{"formula": "As4CdIn4O", "sg": "R3m", "xc": "MACE-MPA-0 (machine-learned potential)", "volume [Å³ per atom]": 27.1}
{"formula": "AlGaIn2N4", "sg": "Cm", "case": "(001) plane strained biaxially by +0.8%", "xc": "PBEsol", "volume [Å³ per atom]": 13.2}
{"formula": "AsGa2N", "sg": "P3m1", "xc": "LDA", "volume [Å³ per atom]": 16.3}
{"formula": "As2Ga3P", "sg": "Pmm2", "case": "(100) plane strained biaxially by +1%", "xc": "GFN1-xTB (tight binding)", "volume [Å³ per atom]": 23.8}
{"formula": "Bi3In3SbTl", "sg": "Amm2", "case": "(001) plane strained biaxially by +1.5%", "xc": "MACE-MPA-0 (machine-learned potential)", "volume [Å³ per atom]": 31.3}
{"formula": "C7NbTa6", "sg": "Immm", "case": "(010) plane strained biaxially by +2%", "xc": "r2SCAN", "volume [Å³ per atom]": 11.5}
{"formula": "Ni9Al3C", "sg": "P4/mmm", "case": "-2.4% biaxial strain in the (001) plane", "xc": "PET-OMat-S (machine-learned potential)", "volume [Å³ per atom]": 10.8}
{"formula": "In2PSb", "sg": "R3m", "case": "ε_[0001] = -1.5%, uniaxial", "xc": "vdW-DF-cx", "volume [Å³ per atom]": 30.4}